First-principles data

We ran rSCAN on Ge₃Sc₂Se₂Te₄ (R3m) and found that its density of states within about 0.4 eV of the Fermi level is 0.190 states/eV per atom.

We ran GGA-PBEsol on Cu₂Ca₃ (Immm) and found that its density is 3.160 g/cm³, its mean distance to the nearest neighbour is 2.752 Å, its lattice constant a is 4.132 Å, its lattice constant b is 6.545 Å, its lattice constant c is 9.611 Å and its mean distance from the Cu site to its 9 nearest neighbours is 3.062 Å.

We ran r²SCAN on Ca4MgAg (P4/mmm) and found that its lattice constant a is 3.780 Å, its lattice constant c is 13.85 Å, its density is 2.455 g/cm³ and its mean distance to the nearest neighbour is 3.326 Å.

When Ba₃As₂O₈ (R3̄m) (on the lattice of Ba3V2O8) is calculated with HSE, the theoretical band gap is 6.25 eV.

We ran mBJ on InMn₂AgTe₄ (I4̄2m) (-1.5% biaxial strain in the (001) plane) and found that its largest spin moment on one atom is 4.160 μB.

When AlGa₃N₂As₂ (Fmm2) is calculated with r²SCAN, the formation energy is -0.34 eV per atom.

We ran GGA-PBEsol on PtZr₆Si₂ (P6̄2m) and found that its elastic constant C33 is 177.6 GPa, its elastic constant C44 is 72.00 GPa, its Poisson's ratio (Hill average) is 0.304, its longitudinal speed of sound in a polycrystal is 5.356 km/s, its transverse speed of sound in a polycrystal is 2.844 km/s and its elastic Debye temperature is 351.9 K.

We ran LDA on In₅CuY (P4/mmm) and found that its density of states within about 0.2 eV of the Fermi level is 0.441 states/eV per atom.

When RhAgCs₂Cl₆ (P3̄m1) (-1% biaxial strain in the (10-10) plane) is calculated with GGA-PBEsol, the static dielectric constant is 7.0.

When ZrVS4 (Cm) is calculated with rVV10, the lowest optical phonon at the zone centre (negative if imaginary) is 88.74 cm⁻¹.

When Fe₂TaZr (P4/mmm) is calculated with HISS (remark: doubtful; without LO-TO splitting), the highest zone-center phonon frequency is 207 cm⁻¹.

We ran SCAN on Sn₂MgS₂Se (I4/mmm) and found that its formation energy is -0.74 eV per atom.

We ran AM05 on In₃AlAg₄Mg₂Sr₂ (Cm) (remark: doubtful: it includes the strain energy of another functional's geometry) and found that its energy of mixing from SrMgAg2In2 and SrMgAg2Al2 in the P-3m1 structure is 2.289 meV/atom.

When Zn2InN (R-3m) is calculated with RPA@r2SCAN, the formation energy is 0.14 eV per atom.

We ran r²SCAN on NbFr₂SeCl₅ (I4mm) (-1.5% uniaxial strain along [001]) and found that its volume is 33.4 Å³ per atom.

When BaPtAl2 (R3m) is calculated with WC, the density of states within about 0.2 eV of the Fermi level is 0.716 states/eV per atom and the mean Fermi velocity is 3.611 10⁵ m/s.

When SrCdNBr (R-3m) is calculated with GGA-PBEsol, the mean electron effective mass is 0.19 electron masses.

We ran r²SCAN on Al₅P₃Sb₂ (R3m) and found that its lowest optical phonon at the zone centre (negative if imaginary) is 45.11 cm⁻¹, its mean lattice thermal conductivity at 300 K is 31.26 W/(m K), its lattice thermal conductivity across the c axis at 300 K is 38.71 W/(m K) and its mean lattice thermal conductivity at 300 K with a single isotope of each element is 31.80 W/(m K).

We ran MACE-MPA-0 (machine-learned potential) on SnCd₅S₅Te (P3m1) (remark: without LO-TO splitting) and found that its highest zone-center phonon frequency is 250 cm⁻¹.

We ran GGA-PBEsol on Mg₂BaN₂ (P3̄m1) (at 6 GPa) and found that its lowest optical phonon at the zone centre (negative if imaginary) is 85.25 cm⁻¹, its mean lattice thermal conductivity at 300 K is 7.932 W/(m K), its lattice thermal conductivity across the c axis at 300 K is 9.449 W/(m K), its lattice thermal conductivity along the c axis at 300 K is 4.899 W/(m K) and its mean lattice thermal conductivity at 300 K with a single isotope of each element is 8.070 W/(m K).

We ran r²SCAN on Pb₅SnS₂Se₄ (C2/m) and found that its volume is 28.2 Å³ per atom.

We ran r²SCAN on In2Te (C2/m) (-4.5% biaxial strain in the (001) plane) (remark: without LO-TO splitting) and found that its highest zone-center phonon frequency is 142 cm⁻¹.

When PtRh₃ (I4/mmm) is calculated with r²SCAN, the volume is 14.1 Å³ per atom.

We ran HSE on Ni₂Rh₃Hf₃B (P6̄2m) and found that its volume is 14.1 Å³ per atom.

When GaAgSe₂O₈ (C2/m) is calculated with r²SCAN (remark: doubtful), the hole mass (harmonic mean over directions) is 4.356 m_e.

When ZnAu₂GeS₄ (I4̄2m) is calculated with MACE-MPA-0 (machine-learned potential) (remark: without LO-TO splitting), the highest zone-center phonon frequency is 299 cm⁻¹.

When BaPbCu4O6 (C2/m) is calculated with HSE (remark: doubtful: the cell and its end members may not have kept one structure), the energy of mixing from BaCu2O3 and PbCu2O3 in the Cmmm structure is 0.235 meV/atom.

When TiCu2Ga (P63/mmc) is calculated with SevenNet-l3i5 (machine-learned potential), the bulk modulus is 128 GPa.

We ran BEEF-vdW on Sn₂CdPbTe₄ (P2/m) (remark: without LO-TO splitting) and found that its highest zone-center phonon frequency is 108 cm⁻¹.

We ran r2SCAN+rVV10 on Mg3Hg4S5Se2 (R3m) and found that its formation energy is -0.80 eV per atom.

When NiVAs (P6̄2m) is calculated with GGA-PBEsol, the bulk modulus is 201 GPa.

When Al₂Ga₂Ca₂Se₃S₅ (P1) is calculated with r2SCAN+rVV10, the mean electron effective mass is 0.49 electron masses.